hafnium germanide (HfGe2) in C2/c, Zr atom occupying a Hf lattice site (Zr(Hf)), sublattice concentration 1/10 by PET-OMat-S (machine-learned potential) => substitution energy -0.4 eV
Br1 Cl1 H1 Na1 in Cm, Te atom occupying a Br lattice site (Te(Br)), sublattice concentration 1/9 by PBEsol+SOC (remark: doubtful: the moment doesn't fit the electron count, so bands are partly filled on this k-mesh) => net spin moment of the cell 0.876 μB, largest spin moment on one atom 0.352 μB, largest orbital moment on one atom, in size 0.010 μB
MgScRhPt in P-42m by AM05 (remark: doubtful: it includes the strain energy of another functional's geometry) => formation energy -0.9 eV per atom
Zr-Ti-V-Ir compound ZrTiV3Ir in R3m by optB88-vdW => volume 16 Å³ per atom
Al2 Cu1 Ga1 Ir2 Ti3 in Amm2 by r2SCAN => lattice constant a 2.987 Å, lattice constant b 12.41 Å, lattice constant c 7.186 Å
(010)-oriented ordered Sc0.5Ga0.5N surface in C2/m, t_film = 4.6 Å by r2SCAN (remark: doubtful: the cell's symmetry or starting geometry may have kept it from a lower structure) => work function 3.9 eV
Ca10 N4 S3 Se1 in P1 by SevenNet-0 (machine-learned potential) => shear modulus (Hill average) 29.00 GPa, Young's modulus (Hill average) 74.67 GPa, highest zone-centre vibration of the computed cell 448.1 cm⁻¹, energy of mixing from Ca5N2Se2 and Ca5N2S2 in the C2/m structure 1.218 meV/atom, Poisson's ratio (Hill average) 0.287, longitudinal speed of sound in a polycrystal 5.977 km/s
Fe-Co-Pd compound Fe2Co3Pd3 in P-4m2, neutral Pd-site vacancy (V(Pd)) (next to 4 Co, 4 Fe and 4 Pd), 32-site supercell, all Δμ = 0 relative to the elemental phases by r2SCAN => formation energy 1.9 eV
magnesium lead sulfide (MgPbS2) in R-3m by HSE06 => formation energy -1.0 eV per atom
lutetium palladium silicide (LuPd2Si2) in I4/mmm, Cu atom occupying a Pd lattice site (Cu(Pd)), sublattice concentration 1/10 by r2SCAN+SOC => density of states within about 0.4 eV of the Fermi level 0.425 states/eV per atom
barium iridium germanide (BaIrGe) in P213, Ca atom occupying a Ba lattice site (Ca(Ba)), sublattice concentration 1/8 by r2SCAN+SOC => substitution energy 0.2 eV
Ca-Ru-Ga compound CaRuGa2 in Pnma, (100) slab, t_film = 3.7 Å by PBEsol => density of states within about 0.2 eV of the Fermi level 0.939 states/eV per atom
Ti-Nb-Co compound Ti3NbCo2 in P4/mmm by r2SCAN => volume 14 Å³ per atom
Nb2 Pt2 S1 Se3 Te4, freestanding sheet by r2SCAN (remark: doubtful: the cells may differ in a second way, such as a distortion that only some of them made, so their differences needn't come from the stated change) => density of states within about 0.4 eV of the Fermi level 0.425 states/eV per atom
Hf-Ru-Pd compound Hf3RuPd2 in P4/mmm, (110) slab, t_film = 4.5 Å by PBEsol => work function 3.9 eV
NiTcBr6 in P-31m, neutral Br interstitial, 24-atom cell by MS-B86bl => net spin moment of the cell 2 μB